Computed values

- WMoGeSi3 (P4mm): PBEsol density of states within about 0.2 eV of the Fermi level 0.119 states/eV per atom
- TiMo3N4 (P-6m2, hexagonal): PBE density of states within about 0.2 eV of the Fermi level 0.459 states/eV per atom
- IrNiGeSi (Pmn21), on the lattice of IrPtGeSi: PBEsol density of states within about 0.2 eV of the Fermi level 0.226 states/eV per atom
- EuCo2P2 (I4/mmm, tetragonal): PBEsol (remark: doubtful) density of states within about 0.2 eV of the Fermi level 0.946 states/eV per atom, spin polarisation near the Fermi level 54.93 %
- InGaNSb (R3m, rhombohedral): PBE density of states within about 0.2 eV of the Fermi level 0.205 states/eV per atom
- TiWSi4 (F222): PBE density of states within about 0.2 eV of the Fermi level 0.329 states/eV per atom
- tetragonal FeTe (P4/nmm): LDA density of states within about 0.2 eV of the Fermi level 0.800 states/eV per atom, mean Fermi velocity 2.935 10⁵ m/s, spin polarisation near the Fermi level -7.74 %, largest spin moment on one atom 1.978 μB, energy relative to the P63/mmc structure -16.11 meV/atom [measured: ordered moment 2.3 μB (for Fe, approximate)]
- ordered Zr0.25Hf0.75Si (Pm, monoclinic), P = 2 GPa: WC density of states within about 0.2 eV of the Fermi level 0.228 states/eV per atom
- HfIrSi2 (Pmma, orthorhombic): PBEsol density of states within about 0.2 eV of the Fermi level 0.548 states/eV per atom
- TaSe4 (P4/mcc, tetragonal): revPBE (remark: doubtful) density of states within about 0.2 eV of the Fermi level 0.284 states/eV per atom
- CaMnFeP2 (I-4m2, tetragonal): WC density of states within about 0.2 eV of the Fermi level 0.875 states/eV per atom
- CaGaAl2As (P3m1, trigonal), -1% [0001] uniaxial strain: PW91 density of states within about 0.2 eV of the Fermi level 0.211 states/eV per atom, energy relative to the unstrained cell 0.586 meV/atom, uniaxial stress, positive in tension -0.745 GPa